DFT (r2SCAN) run on Hg2SiSe4 [Pc, No. 7] finished: electron-phonon coupling λ with 0.1 holes per atom in r2SCAN = 0.73, logarithmic mean energy of the phonons that couple with 0.1 holes per atom in r2SCAN = 6.8 meV, superconducting temperature by anisotropic theory with 0.1 holes per atom in r2SCAN = 2.7 K, superconducting temperature with 0.1 holes per atom in r2SCAN = 2.6 K
HSEsol run on AcAs [Fm-3m, No. 225] finished: formation energy = -1.71 eV/atom
PBEsol, with HSE06's band energies run on RbPrCdS3 [P63mc, No. 186], carriers: electrons finished: electron mobility from full matrix elements, along the best axis = 110 cm²/(V s), electron mobility in the basal plane, where the crystal is tetragonal, trigonal or hexagonal = 110 cm²/(V s), electron mobility along c, where the crystal is tetragonal, trigonal or hexagonal = 71 cm²/(V s), weighted electron mobility, the mobility times the density-of-states mass to the power 3/2 = 16 cm²/(V s), momentum relaxation time of electrons = 17 fs, size of the Seebeck coefficient with 10¹⁸ electrons per cm³, by that model = 300 μV/K
r²SCAN+rVV10 run on LiIn3GaP3TeS [P2, No. 3] finished: density = 4.50 g/cm³, energy above competing phases = 34 meV/atom, cohesive energy = 3.47 eV/atom
DFT (r2SCAN) run on Sr2Ca3Si5 [Cmcm, No. 63] finished: formation energy = -0.57 eV/atom
hybrid DFT (HSE06) run on chalcopyrite BeGeN2, temperature: 300 finished: lattice thermal conductivity along c at 300 K by the Boltzmann equation in HSE06 = 91.70 W/(m K)
hybrid DFT (HSE06) run on wurtzite LaN finished: highest vibration at Γ, without the longitudinal shift, in HSE06 = 412 cm⁻¹, scattering efficiency of the strongest Raman line above 50 cm⁻¹ in HSE06 = 2132.1 10⁻⁹ per cm and steradian, scattering efficiency of all the Raman lines above 50 cm⁻¹, longitudinal ones aside, in HSE06 = 2773.6 10⁻⁹ per cm and steradian, share of the strongest Raman line in the spectrum's area, in HSE06 = 77 %, frequency of the strongest Raman line in HSE06 = 333 cm⁻¹
DFT (r2SCAN) run on Fe6GeTe6S2 [C222, No. 21] finished: formation energy = -0.21 eV/atom